Computed values

Q: What does DFT (PBEsol) give for Ti2NbCN2 [I4mm]?
A: The stiffness matrix element C33 is 610.2 GPa, the stiffness matrix element C44 is 162.2 GPa, the ν (Hill average) is 0.226, the v$_{L}$ (polycrystal) is 9.409 km/s, the S-wave velocity of the polycrystalline material is 5.599 km/s and the θ$_{D}$^el is 858.5 K.